Formula & Space group & Theory & Remark & N(E) within ~0.4 eV of EF [states/eV per atom] \\
\hline
Sc2PdCdZn2 & Amm2 & PBE+rVV10L & doubtful: the average over energy may be far from the value at the Fermi level itself, and can even change the other way & 0.810 \\
TiTaAl4 & Amm2 & DFT (PBEsol) & - & 0.434 \\